Computed values

[ωB97M-V/SMD//B3LYP-D4 with 12 explicit outer waters and a learned potential's vibrations] aqueous conversion of [Y(C2H5O7P2)(H2O)6] (square antiprismatic, singlet, ligand bound by 2 phosphoryl O, protonated at alcohol O and phosphoryl O) to [Y(C2H5O7P2)(H2O)6] (dodecahedral, singlet, ligand bound by 2 phosphoryl O, protonated at alcohol O and phosphoryl O), ligand, in any protonation state: 1-hydroxyethane-1,1-diphosphonate (remark: not checked against measurements; unsure by about 10 kJ/mol): standard Gibbs energy change at 25 °C = 11.0 kJ/mol
[LC-ωPBE-D3(BJ)/SMD//B3LYP-D4 with no outer waters] aqueous conversion of [Hg(C3H4N2)2(H2O)2]²⁺ (distorted seesaw, singlet, ligand bound by 2 ring N, protonated at ring N ×2) to [Hg(C3H4N2)2]²⁺ (linear, singlet, ligand bound by 2 ring N, protonated at ring N ×2), balanced by liquid water; ligand, in any protonation state: pyrazole (remark: not checked against measurements): standard Gibbs energy change at 25 °C = 2.4 kJ/mol
[LC-ωPBE-D3(BJ)/SMD//B3LYP-D4 with no outer waters] aqueous conversion of [TaO(HPO4)(OH)3(H2O)]²⁻ (distorted octahedral, singlet, ligand bound by 1 phosphoryl O, protonated at phosphoryl O) to [TaO(PO4)(OH)2(H2O)]²⁻ (octahedral, singlet, ligand bound by 2 phosphoryl O), balanced by liquid water; ligand, in any protonation state: phosphate (remark: not checked against measurements): standard Gibbs energy change at 25 °C = 3.4 kJ/mol
[r2SCAN-D4/SMD//B3LYP-D4 with no outer waters] aqueous conversion of [Hf(C8H4O4)(OH)2(H2O)3] (distorted pentagonal bipyramidal, singlet, ligand bound by 2 carboxyl O) to [Hf(C8H4O4)(OH)2(H2O)2] (octahedral, singlet, ligand bound by 2 carboxyl O), balanced by liquid water; ligand, in any protonation state: phthalate (remark: not checked against measurements): standard Gibbs energy change at 25 °C = -5.0 kJ/mol
[LC-ωPBE-D3(BJ)/SMD//B3LYP-D4 with no outer waters] the aqueous conversion of [La(NO3)(OH)(H2O)6]⁺ (distorted dodecahedral, singlet, ligand bound by 1 O) to [La(NO3)(OH)(H2O)5]⁺ (dodecahedral, singlet, ligand bound by 2 O), balanced by liquid water; ligand, in any protonation state: nitrate (remark: not checked against measurements): standard Gibbs energy change at 25 °C = -17.6 kJ/mol
[LC-ωPBE-D3(BJ)/SMD//B3LYP-D4 with no outer waters] the aqueous conversion of [Hf(C6H5O3)(OH)3(H2O)] (distorted octahedral, singlet, ligand bound by 1 carbonyl O and 1 phenolic O) to [Hf(C6H5O3)(OH)3] (trigonal bipyramidal, singlet, ligand bound by 1 carbonyl O and 1 phenolic O), balanced by liquid water; ligand, in any protonation state: maltolate (remark: not checked against measurements): standard Gibbs energy change at 25 °C = 12.9 kJ/mol
[LC-ωPBE-D3(BJ)/SMD//B3LYP-D4 with no outer waters] aqueous conversion of [WCl(OH)3(H2O)2] (distorted octahedral, triplet) to [WCl(OH)3(H2O)] (trigonal bipyramidal, triplet), mass-balanced with liquid-phase water (remark: not checked against measurements): standard Gibbs energy change at 25 °C = 11.8 kJ/mol
[PBE0-D3(BJ)/SMD//B3LYP-D4 with no outer waters] aqueous conversion of [TiF3(OH)(H2O)2]⁻ (octahedral, doublet) to [TiF3(OH)(H2O)]⁻ (trigonal bipyramidal, doublet), mass-balanced with liquid-phase water (remark: not checked against measurements): standard Gibbs energy change at 25 °C = 0.4 kJ/mol
[LC-ωPBE-D3(BJ)/SMD//B3LYP-D4 with no outer waters] aqueous conversion of [Au(C2HO4)(H2O)3]²⁺ (square planar, singlet, ligand bound by 1 carboxyl O, protonated at carboxyl O) to [Au(C2H2O4)(OH)(H2O)2]²⁺ (square planar, singlet, ligand bound by 1 carboxyl O, protonated at carboxyl O ×2), balanced by liquid water; ligand, in any protonation state: oxalate (remark: not checked against measurements): standard Gibbs energy change at 25 °C = 3.0 kJ/mol
[ωB97M-V/SMD//B3LYP-D4 with no outer waters] the aqueous conversion of [Co(C5H7NO4)(H2O)3] (octahedral, quartet, ligand bound by 1 amine N and 2 carboxyl O) to [Co(C5H7NO4)(H2O)5] (octahedral, quartet, ligand bound by 1 carboxyl O), balanced by liquid water; ligand, in any protonation state: L-glutamate (remark: not checked against measurements): standard Gibbs energy change at 25 °C = 37.6 kJ/mol
[ωB97M-V/SMD//B3LYP-D4 with no outer waters] aqueous conversion of [La(C4H3O6)(H2O)6] (tricapped trigonal prismatic, singlet, ligand bound by 1 alcohol O, 1 alcohol OH and 1 carboxyl O, protonated at coordinated alcohol O) to [La(C4H3O6)(H2O)5] (dodecahedral, singlet, ligand bound by 1 alcohol O, 1 alcohol OH and 1 carboxyl O, protonated at coordinated alcohol O), balanced by liquid water; ligand, in any protonation state: L-tartrate (remark: not checked against measurements): standard Gibbs energy change at 25 °C = -1.1 kJ/mol
[PBE0-D3(BJ)/SMD//B3LYP-D4 with no outer waters] aqueous conversion of [Ce(C2H3O2)2(OH)(H2O)3] (distorted dodecahedral, doublet, ligand bound by 4 carboxyl O) to [Ce(C2H3O2)2(OH)(H2O)3] (pentagonal bipyramidal, doublet, ligand bound by 3 carboxyl O), ligand, in any protonation state: acetate (remark: not checked against measurements): standard Gibbs energy change at 25 °C = -1.3 kJ/mol
[PBE0-D3(BJ)/SMD//B3LYP-D4 with no outer waters] aqueous conversion of [PbBr(H2O)4]⁺ (roughly square pyramidal, singlet) to [PbBr(H2O)3]⁺ (seesaw, singlet), mass-balanced with liquid-phase water (remark: not checked against measurements): standard Gibbs energy change at 25 °C = -8.5 kJ/mol
[ωB97M-V/SMD//B3LYP-D4 with no outer waters] aqueous conversion of [Cu(NO3)3(H2O)2]⁻ (square pyramidal, doublet, ligand bound by 3 O) to [Cu(NO3)3(H2O)]⁻ (square pyramidal, doublet, ligand bound by 4 O), balanced by liquid water; ligand, in any protonation state: nitrate (remark: not checked against measurements): standard Gibbs energy change at 25 °C = -2.2 kJ/mol